DFT results

cubic tantalum carbide (space group Fm$\bar{3}$m), free-standing (100) slab, 1.79 nm thick,, 8 atomic layers, 300 K, current along [011] | PBEsol on rescaled r²SCAN geometries (remark: not checked against measurements) | ballistic conductance per unit width 24.0 G₀/nm | ballistic conductance per unit cross-sectional area 1.05 ×10¹⁵ S/m² | ballistic conductance per unit area normalised by its bulk value 0.966 | bulk-normalized conductivity (CRTA, same τ as bulk) 0.828
tetragonal Ru$_2$Al$_3$ (space group I4/mmm), free-standing (101) slab, 0.66 nm thick,, 11 atomic layers, both faces Al-terminated and cut 0.58 Å above the next Al layer, 300 K, current along [1-1-1] | PBEsol + non-self-consistent spin-orbit coupling on rescaled r²SCAN geometries (remark: not checked against measurements) | ballistic conductance per unit width 3.25 G₀/nm | ballistic conductance per unit cross-sectional area 0.381 ×10¹⁵ S/m² | ballistic conductance per unit area normalised by its bulk value 1.20 | bulk-normalized conductivity (CRTA, same τ as bulk) 1.07
Pt (space group Fm-3m), free-standing 0.68 nm thick (111) film, 3 atomic layers, with 7.5 F atoms/nm² adsorbed in an ordered layer on the top face, 300 K, current along [10-1] | PBEsol + non-self-consistent spin-orbit coupling (remark: not checked against measurements) | ballistic conductance per unit width 11.2 G₀/nm | ballistic conductance per unit cross-sectional area 1.28 ×10¹⁵ S/m² | ballistic conductance per unit area normalised by its bulk value 0.727 | bulk-normalized conductivity (CRTA, same τ as bulk) 0.646 | ballistic conductance normalized to the clean-film value in the same crystallographic direction 0.801
trigonal Pd$_2$Al$_3$ (space group P$\bar{3}$m1), free-standing (11$\bar{2}$0) slab, 0.84 nm thick,, 4 atomic layers, 300 K, current along [1-100] | PBEsol + non-self-consistent spin-orbit coupling on rescaled r²SCAN geometries (remark: not checked against measurements) | ballistic electrical conductance per unit width with a rigid -0.2 eV shift of the Fermi level 6.51 G₀/nm | ballistic electrical conductance per unit width with a rigid -0.1 eV shift of the Fermi level 6.06 G₀/nm | ballistic electrical conductance per unit width with a rigid +0.1 eV shift of the Fermi level 6.70 G₀/nm | ballistic electrical conductance per unit width with a rigid +0.2 eV shift of the Fermi level 6.57 G₀/nm
tetragonal zirconium trialuminide (space group I4/mmm), free-standing (001) slab, 2.8 nm thick,, D023 structure, 19 atomic layers, both faces Al-terminated and cut 2.14 Å above the next Al/Zr layer, 300 K, current along [110] | PBEsol on rescaled r²SCAN geometries (remark: not checked against measurements) | ballistic conductance per unit width 16.5 G₀/nm | ballistic conductance per unit cross-sectional area 0.459 ×10¹⁵ S/m² | ballistic conductance per unit area normalised by its bulk value 1.06 | bulk-normalized conductivity (CRTA, same τ as bulk) 0.957
hexagonal tungsten carbide (space group P$\bar{6}$m2), free-standing (11$\bar{2}$0) slab, 3.06 nm thick,, 21 atomic layers, 300 K, current along [0001] | RPBE on rescaled r²SCAN geometries (remark: not checked against measurements; functionals differ widely on its moments) | ballistic electrical conductance per unit width with a rigid -0.2 eV shift of the Fermi level 12.2 G₀/nm | ballistic electrical conductance per unit width with a rigid -0.1 eV shift of the Fermi level 11.4 G₀/nm | ballistic electrical conductance per unit width with a rigid +0.1 eV shift of the Fermi level 12.8 G₀/nm | ballistic electrical conductance per unit width with a rigid +0.2 eV shift of the Fermi level 13.3 G₀/nm
orthorhombic nickel monosilicide (space group Pnma), free-standing (001) slab, 1.11 nm thick,, 16 atomic layers, both faces Si-terminated and cut 0.59 Å above the next Ni layer, with 5.9 H atoms/nm² adsorbed in an ordered layer on the top face, 300 K, current along [100] | PBEsol on rescaled r²SCAN geometries (remark: not checked against measurements) | ballistic conductance per unit width 5.32 G₀/nm | ballistic conductance per unit cross-sectional area 0.371 ×10¹⁵ S/m² | ballistic conductance per unit area normalised by its bulk value 0.567 | bulk-normalized conductivity (CRTA, same τ as bulk) 0.300 | ballistic conductance normalized to the clean-film value in the same crystallographic direction 0.853
hexagonal Al$_3$Ir (space group P6$_3$/mmc), free-standing (11$\bar{2}$0) slab, 0.64 nm thick,, 3 atomic layers, 300 K, current along [1-100] | r2SCAN (remark: not checked against measurements) | ballistic conductance per unit width 4.65 G₀/nm | ballistic conductance per unit cross-sectional area 0.563 ×10¹⁵ S/m² | ballistic conductance per unit area normalised by its bulk value 2.41 | bulk-normalized conductivity (CRTA, same τ as bulk) 2.06
tetragonal niobium phosphide (space group I4$_1$md), free-standing (100) slab, 0.67 nm thick,, 4 atomic layers, with 2.6 H atoms/nm² adsorbed in an ordered layer on the top face, 300 K, current along [010] | PBEsol on rescaled r²SCAN geometries (remark: not checked against measurements) | ballistic conductance per unit width 3.78 G₀/nm | ballistic conductance per unit cross-sectional area 0.440 ×10¹⁵ S/m² | ballistic conductance per unit area normalised by its bulk value 6.83 | bulk-normalized conductivity (CRTA, same τ as bulk) 3.20 | ballistic conductance normalized to the clean-film value in the same crystallographic direction 0.907
trigonal Pt$_2$Al$_3$ (space group P$\bar{3}$m1), free-standing (01$\bar{1}$2) slab, 0.63 nm thick,, 9 atomic layers, 300 K, current along [2-1-10] | RPBE on rescaled r²SCAN geometries (remark: not checked against measurements) | ballistic electrical conductance per unit width with a rigid -0.2 eV shift of the Fermi level 4.67 G₀/nm | ballistic electrical conductance per unit width with a rigid -0.1 eV shift of the Fermi level 4.74 G₀/nm | ballistic electrical conductance per unit width with a rigid +0.1 eV shift of the Fermi level 3.98 G₀/nm | ballistic electrical conductance per unit width with a rigid +0.2 eV shift of the Fermi level 3.63 G₀/nm
tetragonal Al$_3$Hf (space group I4/mmm), free-standing (112) slab, 0.47 nm thick,, D022 structure, 2 atomic layers, 300 K, current along [11-1] | r2SCAN (remark: not checked against measurements) | ballistic conductance per unit width 2.19 G₀/nm | ballistic conductance per unit cross-sectional area 0.361 ×10¹⁵ S/m² | ballistic conductance per unit area normalised by its bulk value 0.744 | bulk-normalized conductivity (CRTA, same τ as bulk) 0.678
ScAl (space group Pm-3m), free-standing 1.43 nm thick (110) film, 6 atomic layers, 300 K, current along [1-10] | RPBE on rescaled r²SCAN geometries (remark: not checked against measurements) | ballistic electrical conductance per unit width with a rigid -0.2 eV shift of the Fermi level 7.08 G₀/nm | ballistic electrical conductance per unit width with a rigid -0.1 eV shift of the Fermi level 6.64 G₀/nm | ballistic electrical conductance per unit width with a rigid +0.1 eV shift of the Fermi level 7.23 G₀/nm | ballistic electrical conductance per unit width with a rigid +0.2 eV shift of the Fermi level 8.43 G₀/nm
cubic osmium monosilicide (space group Pm$\bar{3}$m), free-standing (110) slab, 0.62 nm thick,, 3 atomic layers, 300 K, current along [001] | r2SCAN (remark: not checked against measurements) | ballistic electrical conductance per unit width with a rigid -0.2 eV shift of the Fermi level 7.37 G₀/nm | ballistic electrical conductance per unit width with a rigid -0.1 eV shift of the Fermi level 8.28 G₀/nm | ballistic electrical conductance per unit width with a rigid +0.1 eV shift of the Fermi level 7.59 G₀/nm | ballistic electrical conductance per unit width with a rigid +0.2 eV shift of the Fermi level 7.78 G₀/nm
cubic Al$_2$Sc (space group Fd$\bar{3}$m), free-standing (111) slab, 0.65 nm thick,, 5 atomic layers, both faces Al-terminated and cut 1.64 Å above the next Sc layer, 300 K, current along [1-21] | PBEsol on rescaled r²SCAN geometries (remark: not checked against measurements; very sensitive to the Fermi level) | ballistic conductance per unit width 3.70 G₀/nm | ballistic conductance per unit cross-sectional area 0.440 ×10¹⁵ S/m² | ballistic conductance per unit area normalised by its bulk value 0.804 | bulk-normalized conductivity (CRTA, same τ as bulk) 0.704
trigonal Cu$_2$Al$_3$ (space group P$\bar{3}$m1), free-standing (0001) slab, 1 nm thick,, 10 atomic layers, both faces Al-terminated and cut 0.95 Å above the next Cu layer, 300 K, current along [11-20] | RPBE on rescaled r²SCAN geometries (remark: not checked against measurements) | ballistic conductance per unit width 10.6 G₀/nm | ballistic conductance per unit cross-sectional area 0.811 ×10¹⁵ S/m² | ballistic conductance per unit area normalised by its bulk value 1.33 | bulk-normalized conductivity (CRTA, same τ as bulk) 1.15
HfN (space group Fm-3m), free-standing 0.68 nm thick (100) film, 3 atomic layers, 300 K, current along [001] | PBEsol on rescaled r²SCAN geometries (remark: not checked against measurements) | ballistic electrical conductance per unit width with a rigid -0.2 eV shift of the Fermi level 6.36 G₀/nm | ballistic electrical conductance per unit width with a rigid -0.1 eV shift of the Fermi level 7.03 G₀/nm | ballistic electrical conductance per unit width with a rigid +0.1 eV shift of the Fermi level 8.42 G₀/nm | ballistic electrical conductance per unit width with a rigid +0.2 eV shift of the Fermi level 8.50 G₀/nm
hexagonal rhenium (space group P6$_3$/mmc), free-standing (0001) slab, 2.23 nm thick,, 10 atomic layers, 300 K, current along [11-20] | RPBE on rescaled r²SCAN geometries (remark: not checked against measurements) | ballistic electrical conductance per unit width with a rigid -0.2 eV shift of the Fermi level 38.1 G₀/nm | ballistic electrical conductance per unit width with a rigid -0.1 eV shift of the Fermi level 33.6 G₀/nm | ballistic electrical conductance per unit width with a rigid +0.1 eV shift of the Fermi level 28.4 G₀/nm | ballistic electrical conductance per unit width with a rigid +0.2 eV shift of the Fermi level 27.4 G₀/nm